Crystal, Symmetry, System, Functional, Result
orthorhombic SnMn2Se4, "Cmmm, #65", -, DFT-r2SCAN, magnetic moment 0.00 Bohr magnetons per atom
LiCr2F6, Pc, transition: Curie, "r2SCAN fit to orders, Monte Carlo", Curie temperature from energy mapping 84 K